Calculated properties

| Formula | Space group | Functional | Shortest K–X distance (X in the first shell) [Å] | Largest K–ligand distance in the first coordination shell [Å] |
|---|---|---|---|---|
| ordered Rb0.5K0.5O | C2/c | HSE06 | 2.688 | 2.885 |